## dissociation of SiCl4* into SiCl3* and Cl* on the Si-terminated C54 TiSi2(111) surface precovered with 13.2 F atoms/nm², lateral cell area: 1.36 nm²
harmonic transition-state theory on RPBE//rev-vdW-DF2 results
remark: the surface itself rearranges; the layer rearranges into a lower form than its reference; the layer has a lower arrangement that the search missed; the barrier may be too high, as the path starts above the reactants' lowest state; counts from the reactant's rearranged layer; the top may be too high, as its layer is in a higher form than the reactant's; the search may have missed a lower arrangement of the layer; may include a further rebuilding of the surface; the layer is metastable; may be too fast, as any rise to the separated fragments isn't counted; the reactant is unbound in this method, so this means little
log10 of the forward rate constant in s⁻¹ at 200 °C: -27.9
log10 of the forward rate constant in s⁻¹ at 300 °C: -20.9
log10 of the forward rate constant in s⁻¹ at 400 °C: -16.0

## amorphous Al2O3/amorphous In3GaZn2O8 heterostructure, Ga atom (bonded to 1 N at 1.91 Å and 4 O at 1.93 to 2.11 Å; bonded to the added N; 0.9 Å into the amorphous In3GaZn2O8 from the interface) at an O vacancy with added N (charge -1; 0.1 Å into the amorphous In3GaZn2O8 from the interface) in a stack
HSE06 ΔSCF results
remark: atoms' shifts narrowly missed their lab check; one small model of the interface
Ga 2p CLS vs. the same atom with the defect absent: -0.57 eV

## clean In0.5Ga0.5As(110) surface, etch step *Ga + *AsH2 + HBr(g) → *Ga-Br + AsH3(g) (HBr turning AsH2 into AsH3, with its Br going to Ga; once the site has reacted with 2 HBr), 1.46 nm² slab model
r2SCAN+rVV10 results
remark: not checked against measurements; a better way to the gas may need less; a higher saddle may lie on the way; a lower path may exist; includes a rearrangement after desorption; the alloy is an ordered stand-in
overall reaction barrier, taken as the greatest climb from any state to a later one on the energy profile including desorption: 0.79 eV

## Cl diffusion along the coherent interface of Ir(111) with Ru(0001), matched at 1:1 surface cells, rotated by 0°, Ru strained by 0.5% and 0.5%
RPBE results
remark: the same calculation in r2SCAN missed its lab check; an idealized interface
Em of the substitutional Cl–Ir vacancy pair along [-101]: 2.93 eV
Em of the substitutional Cl–Ir vacancy pair along [1-21]: 2.93 eV

## GaS multilayer of 4 layers with stacking sequence AbbA, CaaC, AccA, CaaC, bottom-up stacking notation, uppercase anions
r2SCAN+rVV10 results
remark: not checked against measurements
CBM weight on layer 1 from the bottom: 7 %
CBM weight on layer 2 from the bottom: 35 %
CBM weight on layer 3 from the bottom: 43 %
CBM weight on layer 4 from the bottom: 15 %

## oxygen vacancy near the interface of germanium (001) with HfO2, 1.2 Å into the amorphous HfO2 from interface 1, the upper (001) face of Ge against HfO2, at a site bonded to 1 Ge + 1 Hf, Fermi level at the VBM of Ge, against O2 molecules
DFT-r2SCAN results
remark: one site in one model; not converged with the cell's size; not checked against measurements
E_f (q = +1): 3.13 eV

## homogeneous gas-phase protolytic reaction between Hf(CH3O)4 and CH3SH producing Hf(CH3O)3(CH3S) and CH3OH
PBE0-D3(BJ)//ωB97X-D3(BJ) results
remark: the same calculation in ωB97M-V missed its lab check on transition metals' reaction enthalpies
enthalpy of reaction at 298 K: 40.6 kJ/mol

## O_i in a-InGaZnO4, site where it relaxes to a peroxide ion in the 0 charge state, with one O coordinated to Ga at 1.95 and 2.16 Å and the other to Zn at 1.99 Å and Ga at 2.03 Å
DD-PBE0 results
remark: a learned potential made the glass; not checked against measurements, and a related check on crystals missed; a single hole may be bound too weakly; one site in one model; includes a lasting rearrangement of the glass
E_CBM - E(-1/-2): 1.85 eV
E(-1/-2) - E_VBM: 1.75 eV

## ferroelectric Pca2_1 Hf0.5Zr0.5O2(001) film sandwiched between Cr(110) electrodes under short-circuit conditions, 8 cation planes thick, ordered alloy, bcc Cr strained to fit the film, abrupt single-domain model, polarization counted from cubic fluorite, polarized from bottom to top, with one O moved from the film's outermost layer into the electrode at the bottom interface, one per 79 Å², neutral cell
PBEsol on r2SCAN+rVV10 geometries results
remark: the same calculation in r2SCAN+rVV10 missed its lab check; the electrode is strained by up to 5.4%
energy with that O displaced into the electrode, relative to leaving it in place: 2.76 eV

## bixbyite In2O3, Ga on the In site next to N on the O site, charge +2, spin 1/2, on the In site with 6 O at a mean 2.19 Å, about C1 symmetry, nucleus: In with 6 O at 2.13 to 2.34 Å, 3.32 Å from the atom with the most spin
PBEsol on HSE06 geometries results
¹¹⁵In nuclear quadrupole coupling constant: 186 MHz
site spin magnetisation (Voronoi-cell integration): 0.013 electrons

## zinc-blende GaAs (space group F-43m), S on the As site next to a missing Ga atom, charge -1, spin 1/2, about Cs symmetry, nucleus: As with 4 Ga at 2.45 to 2.47 Å, 4.17 Å from the atom with the most spin, mean of 2 alike
PBEsol on HSE06 geometries results
remark: the isotropic part lacks core polarization; in a test radical the isotropic part was over 25% off the all-electron value
⁷⁵As isotropic hyperfine coupling constant a_iso: 7.05 MHz
axial component T of the As-75 hyperfine tensor (A∥ = a_iso + 2T): 8.37 MHz

## Pt (space group Fm-3m), freestanding 1.13-nm-thick (111)-oriented thin film, 5 layers of atoms, upper face decorated with ordered oxygen adatoms (7.5 nm⁻²), J ∥ [10-1], T = 300 K
PBEsol + non-self-consistent spin-orbit coupling results
remark: not checked against measurements
ballistic conductance per unit width G/W: 14.4 G₀/nm
area-normalized ballistic conductance: 0.984 ×10¹⁵ S/m²
bulk-normalized ballistic conductance per area: 0.558
(σ/τ)/(σ/τ)_bulk at equal constant τ: 0.349
G_bal/G_bal,clean along the same crystal direction: 0.627

## Ru2Al3 (space group I4/mmm), Fe diffusing by the vacancy mechanism, on the Ru sublattice, in a pair with one Ru vacancy
DFT-r2SCAN results
remark: this method missed its lab check; an upper bound
Q at fixed vacancy concentration: 3.11 eV

## Al(CH3CH(CH2)CH3)(CH2CHCH2) fragment on the aluminum-terminated NiAl(100) surface
r2SCAN+rVV10//rev-vdW-DF2 results
remark: the same calculation in rev-vdW-DF2 missed its lab check
formation energy, ΔE_form, using solid Al, CH4 gas and H2 gas as references: 3.90 eV

## a-GaZnO (Ga:Zn = 1:1), Zn atom (bonded to 4 O; 3.33 Å from the defect) at interstitial H (charge -1; as a hydroxyl; nearest metals Zn at 2.4 Å, Ga at 2.4 Å, Zn at 2.4 Å, Zn at 2.6 Å and Ga at 3.2 Å)
DFT-r2SCAN results
remark: such values missed their lab check; a learned potential made the glass; metals trap two of the electrons; includes a lasting rearrangement of the glass; the sign means little, as η is near 1
C_Q(⁶⁷Zn): -22.5 MHz
electric field gradient asymmetry parameter: 0.94

## the aqueous cleavage of the Ga-O bond of Ga(OH)2(H2O)-OIn(OH)2(H2O) (a cluster model of an oxide of In, Ga, Zn or Sn, such as IGZO or ITO) by H2O2 (keeping its O-O bond), 3 further explicit waters, etchant at 1 mol/L, a path on which the metal first binds the new group
r2SCAN-D4/SMD//B3LYP-D4 results
remark: this method missed its lab check; includes the metal's uptake of water; the metal may hold too few waters; forms with a further bridge, which can be much lower, were left out
ΔG(separated reactants → reactant complex) at 25 °C: -60.4 kJ/mol
free energy of TS1 (Ga–O formation with H transfer) relative to the isolated reactants at 25 °C: -50.6 kJ/mol
Gibbs free energy of the intermediate (bond intact, new non-water ligand on the metal) relative to the separated reactants at 25 °C: -55.3 kJ/mol
relative free energy of TS2 at 25 °C (Ga-O cleavage, separated reactants taken as zero): -21.6 kJ/mol
relative free energy of the product complex (PC) at 25 °C, with the sum of the isolated reactants set to zero: -40.2 kJ/mol